Computed values

Within r2SCAN meta-GGA, a boron interstitial defect in molybdenum mononitride (space group Pnma, no. 62) (other low-energy geometry: B_N with the ejected host N off-lattice, B–Mo coordination number 6, B offset 0.07 Å from the nearest ideal N site) is found to have a closest B-Mo contact of 2.15 Å.